{"formula": "nickel disilicide", "case": "large monolayer island on the (111) surface, fluorite structure, unreconstructed, 0 K Wulff shape from the A step (close-packed, square microfacet), the B step (close-packed, triangular microfacet) and the open step along [11-2]", "xc": "r2SCAN+rVV10 on rescaled PBEsol geometries", "remark": "this method missed its lab check; not converged with the slab's thickness or the k-mesh", "island shape anisotropy (largest width over smallest width)": 1.15, "A-step share of the island perimeter [%]": 0.0, "B-step fraction of the island perimeter [%]": 97, "relative contribution of open step edges parallel to [11-2] to the island's boundary length [%]": 3}